DFT results

With hybrid DFT (HSE06), we obtain for the hydrogen-hydrogen pair (H_i–H_i) in 4H-carborundum (4H polytype, charge -1, spin 1/2, about C1 symmetry, nucleus: Si with 4 C at 1.89 to 1.90 Å and 1 H at 1.95 Å, 1.95 Å from the atom with the most spin) (remark: this charge is never the stable one; the isotropic part lacks core polarization) a principal ²⁹Si hyperfine value (smallest in size) of -28.7 MHz, a principal ²⁹Si hyperfine value (middle in size) of -30.0 MHz and a principal ²⁹Si hyperfine value (largest in size) of -30.5 MHz.

With hybrid DFT (HSE06), we obtain for an iron substitutional (Fe_Si) in elemental silicon (charge +1, spin 3/2, about Cs symmetry, nucleus: Si with 4 Si at 2.32 to 2.36 Å, 3.95 Å from the atom with the most spin, mean of 2 alike) (remark: not fully relaxed; may be spin-contaminated; not a gapped ground state in this method; sensitive to the k-mesh; the isotropic part lacks core polarization) a principal ²⁹Si hyperfine value (smallest in size) of -2.95 MHz, a principal ²⁹Si hyperfine value (middle in size) of -3.92 MHz and a principal ²⁹Si hyperfine value (largest in size) of -5.37 MHz.